{"compound": "SrAg2GeS4", "space_group": "I222", "method": "r2SCAN", "static k value": 13.0}
{"compound": "lanthanum(III) sulfate", "space_group": "C2/c, no. 15", "method": "r2SCAN", "static k value": 8.6}
{"compound": "chalcopyrite ZnSiP2", "space_group": "I-42d", "method": "r2SCAN", "static k value": 11.2, "expt.": "static permittivity 11.2"}
{"compound": "MgGaAlS4", "space_group": "I-4", "method": "r2SCAN", "static k value": 7.3}
{"compound": "NiC₄O₄·4H₂O", "space_group": "C2/c, no. 15", "method": "r2SCAN+U+rVV10 and HSE06", "static k value": 5.3}
{"compound": "Ba₂CuO₈P₂", "space_group": "C2/m, no. 12", "method": "r2SCAN and HSE06", "static k value": 6.5}
{"compound": "C₂O₂Rb", "space_group": "C2/m, no. 12", "method": "r2SCAN", "static k value": 5.5}
{"compound": "Be2SnSiP4", "space_group": "I-4", "method": "r2SCAN", "static k value": 11.0}